First-principles data

Calculations on a surface Mo atom (bonded to 10 Mo, and to F and C of the adsorbate; level with the adsorbate-free surface's top heavy atom; one of 2 alike) beside intact adsorbed CF2 on uncovered (110) face of molybdenum (adsorbed at an areal density of 0.89/nm²) with RPBE ΔSCF on r2SCAN+rVV10 geometries (remark: its lab check passed, but had no case like this; at best metastable, as a reacted form is lower) yield a Mo 3d5/2 binding energy (referenced to the Fermi level, calibrated to one measured line) of 227.82 eV and a Mo 3d5/2 CLS relative to the substrate component of -0.08 eV.
Calculations on a Mo atom (bonded to 6 C) of intact adsorbed Mo(CO)6 on bare AlN(10-10) (coverage 1.08 per nm²) with HSE06 ΔSCF on r2SCAN+rVV10 geometries (remark: its lab check passed, but had no case like this; its calibration, in a metal, may not carry over; a bond of the surface opens; less sure for a transition metal in a compound) yield an E_B(Mo 3d5/2) (adsorbate-free surface E_vac = 0, calibrated to one experimental line) of 232.36 eV.
With LAK ΔSCF on r2SCAN geometries, we obtain for a Mo atom (bonded to 1 H at 1.89 Å and 8 Mo at 2.62 to 3.19 Å; bonded to the added H; in the electrode's outer plane) at H on O's site (1.0 Å outside the electrode's outer plane) in a stack of Mo(110)/a-Al2O3/Mo(110) MIM structure with 6.2 added oxygen atoms per nm² (remark: atoms' shifts narrowly missed their lab check; one small model of the interface; the stack has a lower, rebuilt form) a Mo 3d5/2 BE (vs. E_F, calibrated to one measured line) of 228.05 eV and a Mo 3d core-level shift relative to the mean binding energy inside the defect-free electrode of -0.07 eV.